Calculated properties

## gas-phase reaction AuMe(C2H4) → AuMe + C2H4
CCSD(T)//PBE0-D3(BJ) results
bond dissociation enthalpy at 298 K: 107.2 kJ/mol

## amorphous phase of Si₃N₄, one H2 molecule, at one cell's bottleneck, in a ring of 4 Si and 4 N atoms, centred 1.65 Å from the nearest atom of the undisturbed glass, closest contact H to N 1.89 Å, at the transition state
r2SCAN+rVV10 results
remark: a learned potential made the glass; for the intact gas, which may also react with the glass
Bader charge of the molecule: -0.09 e
bond length in the molecule: 0.747 Å
largest displacement of an atom of the glass: 0.36 Å
strain energy of the glass: 0.62 eV

## clean (111) facet of Cu, tricarbonyl(2,3-dimethylbutadiene)ruthenium adsorbed on a full inhibitor layer of butanethiol (bound by BuSH → C4H9S* + ½ H2; 6.1 per nm²), 1.48 nm² cell
rev-vdW-DF2//r2SCAN+rVV10 results
remark: not checked against measurements
molecular adsorption energy (negative if bound): -0.38 eV

## the gas-phase dissociation SnH2Br2 → SnHBr2 + H
B2GP-PLYP-D3(BJ)//ωB97X-D3(BJ) results
remark: not checked against measurements
bond dissociation energy at 0 K: 2.88 eV

## CH₃C(C)CH(a) → CH₃C(C)C(a) + H(a) on the Ru(0001) facet
optB88-vdW//rev-vdW-DF2 results
remark: the same calculation in rev-vdW-DF2 missed its lab check
activation barrier from the adsorbed reactant: 0.71 eV

## SrHfO₃ perovskite (2 Y_Sr + 1 Sr vacancy per 8 f.u.), lowest arrangement found, stress-free, space group Pm, pseudocubic axes a ≤ b ≤ c
LDA results
remark: not checked against measurements
lattice constant a: 3.978 Å
lattice constant b: 4.004 Å
lattice constant c: 4.015 Å
volume per formula unit: 63.94 Å³
mean bond angle at the anions that join octahedra: 151.6 degrees
largest deviation of a cell angle from 90°: 1.1 degrees

## hydroxylated monoclinic ZrO₂(1̄11) facet bearing 4.5 bridging OH groups per square nanometer, reaction O-H* + Ru(tmm)(CO)3 → O-Ru(CO)3(tmm·H)* (Ru(tmm)(CO)3 = tricarbonyl(trimethylenemethane)ruthenium) at a full inhibitor layer of aniline (bound by aniline + OH* → C6H6N* + H2O; 2.3 per nm²), 1.33 nm² cell
HSE06-D3(BJ)//r2SCAN+rVV10 results
remark: not checked against measurements
reaction energy (from the separated reactants to the adsorbed products): 0.10 eV

## aqueous cleavage of the Ge-O bond of Ge(OH)3-OH by H2O2 (keeping its O-O bond), 3 further explicit waters, etchant at 1 mol/L, associative path
LC-ωPBE-D3(BJ)/SMD//B3LYP-D4 results
remark: this method missed its lab check
Gibbs energy of the reactant complex relative to the separated reactants (25 °C): 21.4 kJ/mol
Gibbs energy of the first transition state relative to the separated reactants (Ge-O forms and 2 H transfers, 25 °C): 69.0 kJ/mol
Gibbs energy of the first intermediate relative to the separated reactants (adduct, 25 °C): 58.9 kJ/mol
Gibbs energy of the second intermediate relative to the separated reactants (adduct, 25 °C): 44.5 kJ/mol
Gibbs energy of the third transition state relative to the separated reactants (Ge-O breaks, 25 °C): 53.4 kJ/mol
Gibbs energy of the product complex relative to the separated reactants (25 °C): 39.0 kJ/mol

## hydrogen-terminated silicon (100)-(2×1) with singly capped dimer atoms, modified by adding 0.8 × 10¹⁴ cm⁻² of HF, recoil ejection of F from the surface, kick along the outward normal to the F atom, which has 1 F-Si bond to the surface and is outermost, 1.18 nm² cell at 0 K
r²SCAN results
remark: Bader's method divides the host's own bonds unreliably
mean Bader charge of the Si bonded to it (before the kick): 1.34 e

## InGaZnO₄ (amorphous), O atom (neighbours Ga at 1.92 Å (which has 4 O), Zn at 1.97 Å (4 O), In at 2.13 Å (5 O), Zn at 2.25 Å (5 O); 2.48 Å from the defect) at an O vacancy (charge 0; the missing O was bonded to 3 In and 1 Ga; nearest metals Ga at 1.8 Å, In at 2.0 Å, In at 2.3 Å, In at 2.6 Å and Ga at 3.6 Å)
r²SCAN results
remark: not checked against measurements; a learned potential made the glass; it may ionize in a larger cell; with the core hole its sign may differ
initial-state O 1s binding-energy shift (relative to its element's mean in the defect-free film): 0.62 eV
initial-state O 1s binding-energy shift (relative to the same atom without the defect): 0.25 eV

## gas-phase reaction e + NFBr → NF + Br⁺ + 2e
CCSD(T)//ωB97X-D3(BJ) results
remark: not checked against measurements
thermochemical threshold energy at 0 K: 13.09 eV

## germanium (Ge) (Fd3̄m), As dopant on the Ge lattice site at the Shockley partial with 30° between its line and Burgers vector, Burgers vector 1/6⟨112⟩, line along ⟨110⟩, glide plane (111), core structure: glide set, with its core atoms paired along the line, one defect per 16.1 Å of line
r²SCAN results
distance from As to its nearest atom (in the bulk, charge +1): 2.5 Å
Löwdin charge of As (in the bulk, charge +1): 0.08 e